Simulation summary

RuCo2NiAl2 (P3m1) (at p = 7.5 GPa) was studied in PBEsol+DMFT, where its highest long-lived on-site d-electron moment in the paramagnetic (PM) phase equals 0.324 μ_B, its largest instantaneous d-shell magnetic moment equals 1.425 μ_B and its mass enhancement factor equals 1.584.